r²SCAN+U gives BaCaFe4O8 [P-31m, No. 162] a density of 4.48 g/cm³.
r²SCAN+U predicts that FeVO4 [I41md] has a density of 4.69 g/cm³. Experiment gives FeVO4 (P-1) a density of 3.68 g/cm³.
DFT (PBEsol) predicts that Ti3HgN [Pm-3m, No. 221] has a density of 8.45 g/cm³ and a states at Fermi level of 0.91 per eV per atom.
DFT (r2SCAN) predicts that GdRhBi [P-62m] has a density of 11.49 g/cm³, an energy above competing phases of -23 meV/atom, a cohesive energy of 4.71 eV/atom and a states at Fermi level of 0.49 per eV per atom.